Simulation summary

aqueous [Ga(NH3)6]³⁺, octahedral, singlet by B3LYP-D4/C-PCM with no outer waters -> bond length d(Ga–N_ammonia) 2.104 Å